Simulation summary

## cubic Ba<sub>8</sub>Bi<sub>4</sub>Sc<sub>3</sub>GaO<sub>24</sub> (space group Pm-3m, #221)
DFT-r2SCAN results
mass density: 7.21 g/cm³
energy above the convex hull of competing phases: 2 meV atom⁻¹
E<sub>coh</sub> per atom: 5.26 eV per atom